crystal  space group  case  functional  remark  result
bare (10-10) face of AlN  -  Al atom (bonded to 2 C, and to N of the surface) of intact adsorbed AlEt3, surface coverage 1.08 nm⁻²  r2SCAN+rVV10  partly dissociated, with a bond stretched by over 18%; at best metastable, as a reacted form is lower  Al-C bond length (min) 1.99 Å; d_max(Al–C) 2.00 Å; adsorbate–substrate bond distance d(Al–N) 1.86 Å; vertical distance above the highest heavy atom of the adsorbate-free surface 1.9 Å
H-terminated Si(100)-(2×1) with one H per dimer atom  -  reaction Si-H* + Ta(OEt)5 → Si-Ta(OEt)4* + EtOH (ligand exchange on a hydrogen-ended surface), calculated in a cell of 1.18 square nanometers  HSE06-D3(BJ)//r2SCAN+rVV10  crowded by its periodic images; its k-points omit Γ, so the gap may be too wide  calculated E_gap (thin slab, incl. surface states, TS) 2.11 eV
lone Ti atom adsorbed on Ir(111) with both in-plane lattice constants expanded by 3%  -  -  GGA-PBEsol  not checked against measurements  adatom migration barrier for hopping in the most favourable direction 0.454 eV
N on O's site near the interface of monoclinic HfO2(001) on amorphous SiO2  -  0.5 Å into the monoclinic HfO2 from interface 2, at a site bonded to 2 Hf + 1 Si  HSE  one site in one model; this method missed its lab check  isotropic N-14 hyperfine coupling constant of the atom with the largest spin density, charge state +2 23.2 MHz
beta-Ga2O3  C2/m  Be on Ga's site next to Fe on Ga's site, in its lowest form at each charge  HSE  the supercell may bias an open shell's anisotropy; not checked against measurements  variation in defect formation energy with Fermi level at the top of the valence band, charge state -1, isotropic volume change of -1.5% -97 meV; variation in defect formation energy with Fermi level at the top of the valence band, charge state -1, isotropic volume change of +1.5% 90 meV; E_form(ε_biax = -2%) − E_form(ε_biax = 0), (001) plane, q = -1, EF = EV -171 meV; E_form(ε_biax = +2%) − E_form(ε_biax = 0), (001) plane, q = -1, EF = EV 53 meV; strain-induced shift in formation energy for charge state q = -1 with EF at the valence band maximum, uniaxial stress along [100], ε = -1% -2 meV; strain-induced shift in formation energy for charge state q = -1 with EF at the valence band maximum, uniaxial stress along [100], ε = +1% -1 meV
4H-SiC  P63mc  Al on Si's site next to Ge on Si's site, 4H polytype, charge 0, spin 1/2, on the hexagonal site of Si and the hexagonal site of Si, about C1 symmetry, nucleus: C with 4 Si at 1.89 to 1.90 Å, 3.0 Å from the atom with the most spin  r2SCAN on HSE06 geometries  probably depends on the cell's size; in a test radical the isotropic part was over 25% off the all-electron value  ¹³C Fermi contact term a 10.4 MHz; ¹³C anisotropic hyperfine parameter b (A∥ = a + 2b) 7.35 MHz
Sn_i in amorphous Hf41Si11N48  -  largest interstitial voids as initial sites, relaxed, arithmetic mean over sites  r²SCAN  this method missed its lab check; a learned potential made the glass; other atoms move most in some hops; single hops understate the barrier to diffusion  migration barrier of the lowest-energy single hop, relative to its starting site 1.17 eV; solution energy at the saddle point of the lowest-barrier hop, relative to bulk Sn 2.59 eV
OH-terminated amorphous InGaZnO4 (6.9 OH nm⁻²)  -  band of the O-H stretch of weakly hydrogen-bonded OH bonded to two Zn (one mode per cell) at the reacting site after the step O-H* + O-MoO2Cl* → (O)2MoO2* + HCl (earlier: MoO2Cl2 binds at O-H and loses Cl as HCl), cell covering 1.2 square nanometres  r2SCAN+rVV10  such values missed their lab check in r2SCAN+rVV10; one small patch, and a learned potential made the glass; the product may have lower forms; rough for a hydrogen-bonded group  anharmonic wavenumber ν̃_anh (Morse approximation) 3587 cm-1
aqueous HF2⁻ etch step that cleaves the Si-H bond of SiH(NH2)2-H (a cluster representing H-rich nitride or polysilazane)  -  with 3 extra explicit water molecules and 1 M etchant, via an associative route  PBE0-D3(BJ)/SMD//B3LYP-D4  this method missed its lab check  free energy of the third intermediate, with the bond cleaved and a new group attached to the centre, with respect to the isolated reactants at 25 °C 13.7 kJ/mol; ΔG‡ of TS4 (H transfer) measured from the separated reactants at 25 °C 15.4 kJ/mol; G_rel of the product complex (25 °C, reference: infinitely separated reactants) -95.6 kJ/mol
[Cr(C2H4NO2)(H2O)4]²⁺(aq) ⇌ [Cr(C2H4NO2)(OH)(H2O)3]⁺(aq) + H⁺(aq)  -  ligand, in any protonation state: glycinate  ωB97M-V/SMD//B3LYP-D4 with no outer waters and a literature proton hydration energy  this method missed its lab check; the method's mean absolute error on like measurements is 4.1 log units  acid ionization constant (pK_a) at 25 °C -0.7; standard molar Gibbs energy of reaction at 25 °C -3.9 kJ/mol
amorphous oxide of In and Zn in the atomic ratio 1:5  -  Zn atom (bonded to 4 O; 2.27 Å from the defect) at interstitial H (charge +1; as a hydroxyl; nearest metals Zn at 2.3 Å, Zn at 2.4 Å, Zn at 2.5 Å, Zn at 2.5 Å and Zn at 2.8 Å)  LAK on r2SCAN geometries  such values missed their lab check; a learned potential made the glass; the sign means little, as η is near 1  ⁶⁷Zn NMR quadrupolar coupling parameter C_Q 16.5 MHz
first transition state in the aqueous cleavage of the B-O bond of B(OH)2-OSi(OH)3 (a cluster model of borosilicate glass) by water  -  2 further explicit waters, in pure water, associative path; at this point: B-O forms  B3LYP-D4/C-PCM  -  B–O(leaving group) distance 1.400 Å; imaginary-mode frequency νi (magnitude) 209 cm-1; incipient B–O bond length 1.916 Å; angle between the forming bond and the leaving-group bond 102 °
hydroxylated (-111) surface of monoclinic HfO2 (2.3 terminal OH/nm², 2.3 bridging OH/nm², 2.3 H2O/nm²)  -  Zn atom (in C2H5Zn; bonded to C, and to 3 O of the surface) of the adsorbed product of the step O-H* + ZnEt2 → O-ZnEt* + C2H6, surface coverage 0.76 nm⁻²  r2SCAN on r2SCAN+rVV10 geometries  the product may have lower forms  Bader atomic charge q(Zn) in the electronic ground state 1.06 e; Bader charge on core-ionised Zn, counting the hole's positive charge 1.64 e; extra electrons in the adsorbate's Bader volumes with the core hole relative to the ground state (overestimate of charge transfer) 0.25
clean Pt(111)  -  ordered monolayer of the phosphonic acid C6H6F9O3P (R-PO(OH)2 → RPO3H* + ½ H2, R = 1H,1H,2H,2H-perfluorohexyl), surface density 2.5 molecules per nm², 1 in each cell  BEEF-vdW on rev-vdW-DF2 geometries  this kind of calculation missed its lab check; such changes were mostly too negative  work function difference (coated minus uncoated) -0.08 eV
ZrHfO4  Pc, #7  N(O)-Sc(Hf) pair, polar orthorhombic phase, Hf and Zr in alternate (001) planes, charge +3, spin 1/2, on the O site with 2 Hf and 1 Zr at a mean 2.11 Å, about C1 symmetry, nucleus: N with 2 O at 1.34 to 1.35 Å, 1 Sc at 2.29 Å and 1 Hf at 2.30 Å, part of the defect and with the most spin  r2SCAN on HSE06 geometries  -  ¹⁴N quadrupole coupling constant e²qQ/h 4.67 MHz; Voronoi spin population of the atom 0.550 electrons
β-Si3N4(0001) with 6.0 NH2 and 6.0 NH per nm²  -  reaction N-SiH2(NMe2)* + NH3 → N-SiH2(NH2)* + HNMe2 (co-reactant's ligand exchange; following N-H* + SiH2(NMe2)2 → N-SiH2(NMe2)* + HNMe2; the grafted Si is bonded to one NH of the surface), 1.50 nm² cell  r2SCAN+rVV10  -  ε_HOMO of the product slab relative to the vacuum level after removal of any volatile product -4.30 eV; energy of the slab's lowest unoccupied state relative to the vacuum level after reaction and removal of any gas-phase product -0.53 eV; net change over the step in the simulation cell's out-of-plane dipole (positive outwards, initial surface to final surface, any gas-phase product removed) 0.07 e Å